Calculated properties

cubic Ir in Fm-3m, substrate-free layer, 3.11 nm thick, parallel to the (111) plane, 14 atomic layers, with 7.8 N atoms/nm² adsorbed in an ordered layer on the top face, 300 K, current along [10-1] by PBEsol + non-self-consistent spin-orbit coupling on rescaled r2SCAN geometries (remark: not checked against measurements) => ballistic conductance per unit width G/W 54.3 G₀/nm, conductance per unit cross-section in the ballistic limit 1.36 ×10¹⁵ S/m², conductance per unit cross section relative to bulk in the ballistic limit 0.700, σ/σ_bulk (same constant τ) 0.505, G_bal/G_bal,clean along the same crystal direction 0.802
amorphous In-Ga-Zn-O (In:Ga:Zn = 1:2:1), hydroxyl's O at interstitial H (charge +1) by HSE06 ΔSCF on r2SCAN geometries (remark: a learned potential made the glass; without the cell's charged background, about 0.2 eV higher per unit of positive charge; some sites include a lasting rearrangement of the glass) => O 1s core-level binding energy shift relative to the O average in the defect-free film, averaged over the 5 sites bonded to 1 In and 1 Ga 1.44 eV, mean O 1s core-level binding-energy shift over the 3 sites bonded to 1 In, 1 Ga and 1 Zn (relative to the O mean in the defect-free film) 1.71 eV